Q: What does r2SCAN+U (on a learned potential's structures, which DFT didn't relax again where its forces were small, with any size correction from that potential's own relaxations) give for MnP2O7 (space group Cmcm) (ion: H, by: interstitial, directions: 1)?
A: The E$_{m}$ (H_i, lowest-barrier path) is 0.39 eV.

Q: What does r2SCAN+U (on a learned potential's structures, which DFT didn't relax again where its forces were small, with any size correction from that potential's own relaxations) give for scheelite-type CaMoO4 (space group I41/a) (ion: H, by: interstitial, directions: 1)?
A: The E$_{m}$ (H_i, lowest-barrier path) is 0.44 eV.